First-principles data

According to HSE06-D3(BJ)//r2SCAN+rVV10, the etch step (*O)3ZrF + HF(g) → (*O)2ZrF2···*OH (HF adding across the Zr-O back bond; Zr in place of the reacting Si atom) on α-cristobalite SiO2(101) with 4.9 single silanols per nm² (1.63 nm² cell) (remark: not checked against measurements; a lower adsorbed state, with the proton already passed, may exist) has a reactant adsorption energy (negative if bound) of -0.75 eV.